With r²SCAN+rVV10, we obtain for C15H17FN2O5 (P2_1, no. 4) a N 2p electron count per atom (filled states) of 2.5, a band center ε_2p − E_VBM of occupied N states of -5.69 eV, a F 2p electron count per atom (filled states) of 5.2 and a band center ε_2p − E_VBM of occupied F states of -5.86 eV.

With r²SCAN, we obtain for YNiSn (Pnma) a Sn 5p electron count per atom (filled states) of 3.2 and a DOS-weighted average of E − E_F over occupied Sn 5p states of -2.68 eV.

Calculations on TiNiRhCu (Pmmm, no. 47) with r²SCAN yield a Ti 3d electron count per atom (filled states) of 2.9, a DOS-weighted average of E − E_F over occupied Ti 3d states of -3.21 eV, a Ni 3d electron count per atom (filled states) of 8.9, a DOS-weighted average of E − E_F over occupied Ni 3d states of -2.29 eV, a Rh 4d electron count per atom (filled states) of 8.4 and a DOS-weighted average of E − E_F over occupied Rh 4d states of -3.55 eV.

Calculations on Cu2Ge(PO4)2(OH)2·4H2O (P2_1/c, no. 14) with r²SCAN+U yield a H 1s electron count per atom (filled states) of 0.3, a band center ε_1s − E_VBM of occupied H states of -6.75 eV, a P 3p electron count per atom (filled states) of 1.1, a band center ε_3p − E_VBM of occupied P states of -5.21 eV, an O 2p electron count per atom (filled states) of 5.0 and a band center ε_2p − E_VBM of occupied O states of -3.33 eV.

With r²SCAN, we obtain for HfCr2Pt9 (P4/mmm) a Hf 5d electron count per atom (filled states) of 2.9, a DOS-weighted average of E − E_F over occupied Hf 5d states of -3.95 eV, a Cr 3d electron count per atom (filled states) of 4.9, a DOS-weighted average of E − E_F over occupied Cr 3d states of -2.04 eV, a Pt 5d electron count per atom (filled states) of 8.9 and a DOS-weighted average of E − E_F over occupied Pt 5d states of -3.64 eV.

Calculations on CsTl3Cl4 (Cmmm, no. 65) with r²SCAN+rVV10 yield a Cs 5p electron count per atom (filled states) of 6.0, a band center ε_5p − E_VBM of occupied Cs states of -6.96 eV, a Tl 6s electron count per atom (filled states) of 1.9, a band center ε_6s − E_VBM of occupied Tl states of -3.40 eV, a Tl 6p electron count per atom (filled states) of 0.7 and a Cl 3p electron count per atom (filled states) of 5.5.

With r²SCAN, we obtain for Sr3SeO6 (P21/c) a Se 4p electron count per atom (filled states) of 1.3, a band center ε_4p − E_VBM of occupied Se states of -5.62 eV, an O 2p electron count per atom (filled states) of 5.1 and a band center ε_2p − E_VBM of occupied O states of -1.88 eV.

With r²SCAN, we obtain for K4Al2Nb11O20F (I4/mmm, no. 139) an O 2p electron count per atom (filled states) of 5.0, a band center ε_2p − E_VBM of occupied O states of -5.04 eV, a F 2p electron count per atom (filled states) of 5.7 and a band center ε_2p − E_VBM of occupied F states of -6.28 eV.

Calculations on In2SiF6 (P-3m1) with r²SCAN yield an In 5s electron count per atom (filled states) of 1.8, a band center ε_5s − E_VBM of occupied In states of -0.82 eV, an In 5p electron count per atom (filled states) of 0.4, a band center ε_5p − E_VBM of occupied In states of -3.88 eV, a Si 3p electron count per atom (filled states) of 0.7 and a band center ε_3p − E_VBM of occupied Si states of -6.22 eV.

With r²SCAN+rVV10, we obtain for TlSe-type InTe an In 5s electron count per atom (filled states) of 1.5, a DOS-weighted average of E − E_F over occupied In 5s states of -4.89 eV, an In 5p electron count per atom (filled states) of 1.4, a Te 5s electron count per atom (filled states) of 1.7, a DOS-weighted average of E − E_F over occupied Te 5s states of -11.51 eV and a Te 5p electron count per atom (filled states) of 4.3.

With r²SCAN, we obtain for MgZr2N (R3m, no. 160) a Zr 4d electron count per atom (filled states) of 2.9, a DOS-weighted average of E − E_F over occupied Zr 4d states of -2.26 eV, a N 2p electron count per atom (filled states) of 4.0 and a DOS-weighted average of E − E_F over occupied N 2p states of -5.34 eV.

With r²SCAN, we obtain for YZr3N4 (Cmmm, no. 65) an Y 4d electron count per atom (filled states) of 1.7, a DOS-weighted average of E − E_F over occupied Y 4d states of -4.21 eV, a Zr 4d electron count per atom (filled states) of 2.4, a DOS-weighted average of E − E_F over occupied Zr 4d states of -4.20 eV, a N 2p electron count per atom (filled states) of 4.1 and a DOS-weighted average of E − E_F over occupied N 2p states of -4.91 eV.